DFT results

crystal & system & method & remark & dissolution energy (referenced to the free gas, negative if favorable) [eV] & zero-point correction to the dissolution energy [eV] \\
\hline
a-Si$_4$O$_5$N$_2$ & one Ar atom, guest in the most stable position of one cell, its centre 2.71 Å from the nearest atom of the empty glass, nearest guest–host pair Ar–O at 2.85 Å & r2SCAN+rVV10 & not checked against measurements; a learned potential made the glass & -0.03 & 0.02 \\